Task: estimate the r2SCAN+rVV10 result for Ta₂O₃F₄ (space group Cmcm).
Answer: energy of formation -3.37 eV per atom

Task: estimate the r²SCAN result for RhAuZn2 (space group I4/mmm).
Answer: energy of formation -0.37 eV per atom